With r2SCAN meta-GGA, we obtain for Ac2O2(O2) (space group C2/m) a hole mass (along b) of 2.2 m_e, a hole mass (at 2° from [10−1]) of 2.2 m_e and a hole mass (at 3° from [101]) of 10 m_e.
Calculations on triclinic NiV3(PO4)6 (space group P1) with r2SCAN+U yield a volume of 12.4 Å³ per atom.
With r2SCAN+rVV10, we obtain for monoclinic ordered Rb0.5K0.5NH2 (space group Pm) an energy of formation of -0.44 eV per atom.
With r2SCAN meta-GGA, we obtain for monoclinic BaSn3Ge (space group Cm) a wavelength (dip in reflectance) of 450 nm and a reflectance (dip in reflectance) of 59 %.